At the r2SCAN+rVV10 level, atomic H adsorbed on fluorinated bixbyite In2O3(111), with 10.1 F per nm² (adsorbate loading of 0.56 per nm²) (remark: not checked against measurements; a self-trapped state could be lower; the gap nearly closes, so it's sensitive to the cell and method; one of several forms of this termination) shows a binding energy to the surface (negative if bound) of -3.15 eV and an adsorption energy per half H2 molecule consumed, free H2 as reference of -0.81 eV.
According to rev-vdW-DF2, Al(CH3)I2 on the Al-terminated (110) surface of Al3Ti (remark: this method missed its lab check; some starts fell apart, so it may be short-lived) has a ΔE_ads (negative for stable adsorption) of -2.01 eV and an energy of formation from Al(s), CH4(g), HI(g) and H2(g) of -3.30 eV.
According to RPA@PBEsol//r2SCAN+rVV10, HF adsorbed on hydroxylated m-HfO2(001), 7.6 bridging OH nm⁻² (0.95 intact molecules per nm²) (remark: not checked against measurements; at best metastable, as a reacted form is lower in r2SCAN+rVV10) has a binding energy to the surface (negative if bound) of -0.54 eV.
According to r2SCAN+rVV10//rev-vdW-DF2, O-precovered Mo(110) (10.7 O per nm²) with adsorbed C6H6 (lateral cell area: 1.12 nm²) (remark: the same calculation in rev-vdW-DF2 missed its lab check on clean surfaces; the layer rearranges into a higher form than its reference, and a lower one may exist; the layer has a lower arrangement that the search missed) has a ΔE_ads (negative for stable adsorption) of -1.91 eV and a change in adsorption energy relative to the clean surface (positive = weaker binding) of 0.89 eV.
At the HSE06-D3//r2SCAN+rVV10 level, HfCl4 adsorbed on β-Si3N4(0001) with 6.0 Cl and 6.0 NH per nm² (coverage 0.67 per nm², intact) (remark: not checked against measurements) shows a binding energy to the surface (negative if bound) of -0.46 eV.
At the rev-vdW-DF2//r2SCAN+rVV10 level, H2 on wurtzite ZnO(0001) hydroxylated with 5.6 bridging OH per square nanometre (0.92 intact molecules per nm²) (remark: not checked against measurements; the slab has an unscreened polarization field) shows a binding energy to the surface (negative if bound) of -0.06 eV.
At the HSE06-D3//r2SCAN+rVV10 level, benzaldehyde adsorbed on α-cristobalite SiO2(101) with 2.4 OSiMe3 and 2.4 OH per nm² (0.61 intact molecules per nm²) (remark: not checked against measurements; distant slab atoms move, so it may depend on the cell's size; one of several forms of this termination; at best metastable, as a reacted form is lower in r2SCAN+rVV10) shows a binding energy to the surface (negative if bound) of -0.81 eV.
At the optB88-vdW//rev-vdW-DF2 level, Si(CH3)3(N(C(CH3)(NCH(CH3)2))(CH(CH3)2)) adsorbed on Cu(111) (remark: the same calculation in rev-vdW-DF2 missed its lab check) shows a ΔE_ads (negative for stable adsorption) of -1.10 eV and a ΔE_form (ref. CH4(g), NH3(g), SiH4(g), H2(g)) of 6.00 eV.
At the r2SCAN+rVV10 level, HCHO adsorbed on Ru(0001), with a quarter layer of O in hcp hollows (2×2) (coverage 0.99 per nm², intact) (remark: not checked against measurements) shows a binding energy to the surface (negative if bound) of -1.39 eV.
At the rev-vdW-DF2 level, WOF3 adsorbed on W(110) (remark: this method missed its lab check) shows a ΔE_ads (negative for stable adsorption) of -4.59 eV and an energy of formation from W(s), HF(g), H2O(g) and H2(g) of -4.51 eV.
At the ωB97M-V//r2SCAN+rVV10 level, MeCHO adsorbed on bare Cu2O(111) (0.81 intact molecules per nm²) (remark: distant slab atoms move, so it may depend on the cell's size; the surface is metastable, as it has a lower form) shows a binding energy to the surface (negative if bound) of -1.29 eV.
At the r2SCAN+rVV10 level, NH3 adsorbed on Si(111), with one CH3 on each top Si atom (coverage 0.87 per nm², intact) (remark: not checked against measurements) shows a binding energy to the surface (negative if bound) of -0.13 eV.
According to RPBE-D3//r2SCAN+rVV10, Si2Cl6 adsorbed on freestanding graphene (0.77 intact molecules per nm²) (remark: not checked against measurements) has a binding energy to the surface (negative if bound) of -0.44 eV.
According to HSE06-D3//r2SCAN+rVV10, HI adsorbed on bare anatase TiO2(101) (coverage 0.86 per nm², intact) (remark: not checked against measurements; at best metastable, as a reacted form is lower in r2SCAN+rVV10) has a binding energy to the surface (negative if bound) of -0.64 eV.
According to r2SCAN+rVV10//rev-vdW-DF2, the Cl adatom on Si-precovered tetragonal MoSi2(112) (Si termination plus 7.3 Si adatoms/nm²) (lateral cell area: 1.24 nm²) (remark: the same calculation in rev-vdW-DF2 missed its lab check on clean surfaces; the surface itself rearranges; the layer rearranges into a lower form than its reference; the search may have missed a lower arrangement of the layer) has a ΔE_ads (negative for stable adsorption) of -3.78 eV and a change in adsorption energy relative to the clean surface (positive = weaker binding) of 0.09 eV.
According to r2SCAN+rVV10, AlMe2(OiPr) adsorbed on bare NiSi(010), in the setting Pnma, whose b is the shortest axis (0.44 intact molecules per nm²) (remark: not checked against measurements; the thin slab distorts; counts from the monomer, though the vapour can be largely dimers; the surface is metastable, as it has a lower form; at best metastable, as a reacted form is lower in r2SCAN+rVV10) has a binding energy to the surface (negative if bound) of -2.73 eV.
According to r2SCAN+rVV10, Si(nPr)(OMe)3 adsorbed on bare RuO2(110) (0.85 intact molecules per nm²) (remark: this method missed its lab check; the slab's magnetism is unchecked; the slab's magnetism is probably much exaggerated) has a binding energy to the surface (negative if bound) of -2.88 eV.
According to rev-vdW-DF2, CpH adsorbed on Ir(111), with a quarter layer of O in fcc hollows (2×2) (coverage 0.98 per nm², intact) (remark: not checked against measurements; a bond of the surface opens) has a binding energy to the surface (negative if bound) of -1.68 eV.
At the optB88-vdW//rev-vdW-DF2 level, CH2CCHCCH adsorbed on CoAl(110) exposing both Al and Co atoms (remark: the same calculation in rev-vdW-DF2 missed its lab check) shows a ΔE_ads (negative for stable adsorption) of -4.16 eV and a reaction energy of formation from gaseous CH4 and gaseous H2 of 5.07 eV.
At the r2SCAN+rVV10 level, ZrCl4 adsorbed on bare rutile SnO2(110) (coverage 0.78 per nm², intact) (remark: not checked against measurements; partly dissociated, with a bond stretched by over 18%; depends on the slab's thickness; at best metastable, as a reacted form is lower in r2SCAN+rVV10) shows a binding energy to the surface (negative if bound) of -3.34 eV.
According to RPA@PBEsol//r2SCAN+rVV10, MeOH adsorbed on fluorinated α-Al2O3(0001), with 15.3 bridging F per nm² (0.73 intact molecules per nm²) (remark: not checked against measurements) has a binding energy to the surface (negative if bound) of -0.16 eV.
According to RPBE//rev-vdW-DF2, Si3H8 on Ni-terminated δ-Ni2Si(100), axes b < a < c (remark: the same calculation in rev-vdW-DF2 missed its lab check; an adsorbate has partly split) has a ΔE_ads (negative for stable adsorption) of -2.22 eV and a reaction energy of formation from gaseous SiH4 and gaseous H2 of -2.02 eV.
According to optB88-vdW//rev-vdW-DF2, CH3OH adsorbed on the Si-terminated C54 TiSi2(111) surface (remark: the same calculation in rev-vdW-DF2 missed its lab check) has a ΔE_ads (negative for stable adsorption) of -0.51 eV and an energy of formation from CH4(g), H2O(g) and H2(g) of 0.65 eV.
According to RPBE-D3//r2SCAN+rVV10, atomic H adsorbed on GaN(0001), with three F for every four top Ga atoms (adsorbate loading of 0.95 per nm²) (remark: not checked against measurements; distant slab atoms move, so it may depend on the cell's size; the slab has an unscreened polarization field; a bond of the surface opens) has a binding energy to the surface (negative if bound) of -1.71 eV and an adsorption energy per half H2 molecule consumed, free H2 as reference of 0.58 eV.
According to optB88-vdW//rev-vdW-DF2, RuCp2 adsorbed on Al-terminated RuAl(100) (remark: the same calculation in rev-vdW-DF2 missed its lab check) has a ΔE_ads (negative for stable adsorption) of -0.65 eV and a formation energy w.r.t. Ru(s) + CH4(g) + H2(g) of 11.33 eV.
According to HSE06-D3//r2SCAN+rVV10, MoO2Cl2 on the bare MgO(100) surface (0.71 intact molecules per nm²) (remark: not checked against measurements; a bond of the surface opens) has a binding energy to the surface (negative if bound) of -2.01 eV.
At the r2SCAN+rVV10 level, atomic N adsorbed on clean Pt(111) (adsorbate loading of 0.94 per nm²) (remark: this method missed its lab check; the program warned about an electronic state) shows a binding energy to the surface (negative if bound) of -4.64 eV and an adsorption energy per half N2 molecule consumed, free N2 as reference of 0.16 eV.
According to r2SCAN+rVV10, RuCp2 adsorbed on hydroxylated β-Ga2O3(010), with 5.8 terminal OH and 5.8 bridging OH per nm² (0.73 intact molecules per nm²) (remark: not checked against measurements) has a binding energy to the surface (negative if bound) of -0.92 eV.
At the optB88-vdW//rev-vdW-DF2 level, Si-precovered Rh(111) (9.9 Si per nm²) with adsorbed RhCl(CO)2 (lateral cell area: 1.01 nm²) (remark: the same calculation in rev-vdW-DF2 missed its lab check on clean surfaces; a pose with a barely broken bond is lower; an adsorbed state may be short-lived; it may split as it lands) shows a ΔE_ads (negative for stable adsorption) of -2.88 eV and a change in adsorption energy relative to the clean surface (positive = weaker binding) of 0.65 eV.
According to rev-vdW-DF2//r2SCAN+rVV10, Ti(NMe2)4 adsorbed on bare monoclinic ZrO2(-111) (0.75 intact molecules per nm²) (remark: not checked against measurements) has a binding energy to the surface (negative if bound) of -2.41 eV.
At the optB88-vdW//rev-vdW-DF2 level, AlCl adsorbed on RhAl(110) exposing both Al and Rh atoms (remark: the same calculation in rev-vdW-DF2 missed its lab check) shows a ΔE_ads (negative for stable adsorption) of -2.96 eV and a formation energy w.r.t. Al(s) + HCl(g) + H2(g) of -2.76 eV.
According to r2SCAN+rVV10//rev-vdW-DF2, C2H6 on the Si-terminated (111) surface of NiSi2 (remark: the same calculation in rev-vdW-DF2 missed its lab check) has a ΔE_ads (negative for stable adsorption) of -0.21 eV and a reaction energy of formation from gaseous CH4 and gaseous H2 of 0.59 eV.